Calculated properties

We ran HSE06 hybrid DFT on an Al vacancy near the interface of pseudomorphic Al0.5Ga0.5N on GaN(0001) (6.0 Å into the Al0.5Ga0.5N from interface 2, the N face, (000-1), of GaN against Al0.5Ga0.5N, at a site bonded to 4 N) (remark: one site in one model) and found that its net spin polarization N↑ − N↓ in charge state 0 is 3 Bohr magnetons, its nearest N–N spacing across the vacancy for q = 0 is 3.42 Å and its maximum on-site spin moment from Hirshfeld partitioning, on N, charge state 0 is 0.62 Bohr magnetons.
When a Ga atom (bonded to 5 O; 3.93 Å from the defect) at interstitial H (charge -1; as a hydroxyl; nearest metals Ga at 2.4 Å, Ga at 2.6 Å, Zn at 2.6 Å, Ga at 2.7 Å and Zn at 2.9 Å) in a-Ga-Zn-O (cation ratio Ga:Zn = 5:1) is calculated with r2SCAN meta-GGA (remark: not checked against measurements; a learned potential made the glass; metals trap two of the electrons; includes a lasting rearrangement of the glass; without the cell's charged background, about 0.2 eV higher per unit of positive charge; with the core hole its sign may differ), the Ga 1s XPS binding energy shift (initial-state approximation) referenced to the mean of all Ga sites in the defect-free film is 0.56 eV and the initial-state chemical shift of the Ga 1s XPS binding energy from the same atom's defect-free value is 0.17 eV.